Computed values

Formula; Symmetry; Functional; Lowest Γ-point phonon frequency excluding acoustic modes (imaginary reported as negative) [cm⁻¹]
Li2MgCdSb2; P-4m2; MACE-MPA-0+D3(BJ) (machine-learned potential); 47.45
Ag7Mg; Fmmm; GGA-PBEsol; 71.93
C5H4N2O2; P21/m; rVV10; 41.99
CoCu6; R-3; PET-OMat-S (machine-learned potential); 142.4